Computed values

According to r²SCAN+rVV10, PbBeF4 (space group P21/m) has a mass density of 5.79 g/cc and an E<sub>coh</sub> per atom of 4.83 eV atom⁻¹. According to r²SCAN+rVV10, Cs2CoI4 (space group Pnma) has a largest atomic magnetic moment of 2.44 μ_B, a magnetization of 0.00 T and a lowest energy among non-FM spin configurations, referenced to FM of -6 meV per magnetic atom. At the r²SCAN+rVV10 level, Tl2Ag3InTe4 (space group P42/mcm) shows a bulk modulus B<sub>0</sub> of 30 GPa. According to HSEsol, TmAgSn<sub>2</sub>Te<sub>4</sub> (space group Cmmm, orthorhombic) has a mean atomic volume of 29 Å³/atom.